Calculated properties

We ran HSE06 on a complex of a La dopant on a Zr site and an Y dopant on a Hf site in ordered Hf0.5Zr0.5O2 (space group Pc, no. 7) (polar orthorhombic phase, Hf and Zr in alternate (001) planes, charge -1, spin 1/2, about C1 symmetry, nucleus: La with 8 O at 2.27 to 2.84 Å, part of the defect, 2.33 Å from the atom with the most spin) (remark: this charge is never the stable one; the isotropic part lacks core polarization) and found that its principal ¹³⁹La hyperfine coupling of smallest magnitude is 56.2 MHz, its principal ¹³⁹La hyperfine coupling of second-largest magnitude is 57.1 MHz and its eigenvalue of the ¹³⁹La hyperfine interaction tensor with the largest absolute value is 204 MHz.
We ran HSE06 on Y on La's site next to interstitial O in hexagonal La2O3 (space group P-3m1) (charge -1, spin 1/2, about Cs symmetry, nucleus: La with 7 O at 2.38 to 2.84 Å, 3.55 Å from the atom with the most spin, mean of 2 alike) (remark: this charge is never the stable one; the isotropic part lacks core polarization) and found that its principal ¹³⁹La hyperfine coupling of smallest magnitude is -8.93 MHz, its principal ¹³⁹La hyperfine coupling of second-largest magnitude is -12.0 MHz and its eigenvalue of the ¹³⁹La hyperfine interaction tensor with the largest absolute value is -13.3 MHz.